Calculated properties

When Ni_i in amorphous MgAl2O4 (charge q = +2, EF − E_VBM = Eg/2, mean of the per-cell minimum-energy sites) is calculated with r²SCAN (remark: not checked against measurements; a learned potential made the glass), the solution energy with bulk nickel as the reference state is 2.01 eV and the formation energy with μ_Ni set to the energy of an isolated Ni atom is -2.58 eV. We ran optB86b-vdW on r²SCAN geometries on interstitial Ru in Ti (P63/mmc) (remark: not checked against measurements) and found that its E_sol(Ru) vs. bulk Ru is 0.89 eV. When K_i in amorphous Zr41Si11N48 (inserted into the largest voids, then relaxed, average over sites) is calculated with r²SCAN (remark: not checked against measurements; a learned potential made the glass), the solution energy with bulk potassium as the reference state is 0.82 eV. We ran optB86b-vdW on r²SCAN geometries on the point defect Au_Nb in tetragonal Nb4N3 (I4/mmm, No. 139) (lowest-energy inequivalent site) (remark: not checked against measurements) and found that its heat of solution of gold (references: bulk Au and bulk Nb) is 3.72 eV.